We ran HSEsol on substitutional cadmium on the yttrium site in YB4 [P4/mbm] (1 in 8) and found that its density of states within about 0.4 eV of the Fermi energy is 0.103 states/eV per atom.
When ScNi2Pt2Au [Imm2] is calculated with LDA, the density of states within about 0.4 eV of the Fermi energy is 0.870 states/eV per atom.
We ran r2SCAN on a neutral vacancy on the silicon sublattice (site 3 of 6) in ordered Sn0.5Si1.5GeC [Pm] (32-atom cell) and found that its density of states within about 0.4 eV of the Fermi energy is 0.149 states/eV per atom.
When Mg6La2Ge3 [P-62m] is calculated with LDA+SOC, the density of states within about 0.4 eV of the Fermi energy is 0.241 states/eV per atom.
When YZnGa [P63mc] is calculated with PBEsol, the density of states within about 0.4 eV of the Fermi energy is 0.264 states/eV per atom.
We ran HSE06 on substitutional tin on the indium site in Zr2InC [R-3m] (1 in 7) and found that its density of states within about 0.4 eV of the Fermi energy is 0.220 states/eV per atom.
We ran rVV10 on substitutional tellurium on the sulfur site (next to 3 Hf) in HfTaS2Se2 [P3m1] (1 in 8) and found that its density of states within about 0.4 eV of the Fermi energy is 0.382 states/eV per atom.
When substitutional bromine on the tellurium site (next to 3 Ta) in HfTaS2Te2 [P3m1] (12.5% Br) is calculated with r2SCAN, the density of states within about 0.4 eV of the Fermi energy is 0.391 states/eV per atom.
When Y4AlFe3I4 [Cm] is calculated with rev-vdW-DF2, the density of states within about 0.4 eV of the Fermi energy is 0.634 states/eV per atom and the energy of mixing ΔE_mix (reference states: YAlI and YFeI, both in space group P-3m1) is 8.730 meV per atom.
When a neutral palladium-on-tin antisite in Pd4Sn [Fdd2] (30-atom cell) is calculated with HSE06, the density of states within about 0.4 eV of the Fermi energy is 0.420 states/eV per atom.
When Mg2Zn3Ga4 [Fmmm] is calculated with BEEF-vdW, the density of states within about 0.4 eV of the Fermi energy is 0.341 states/eV per atom.
When NiAl5 [I4/mcm] is calculated with MS1, the density of states within about 0.4 eV of the Fermi energy is 0.268 states/eV per atom.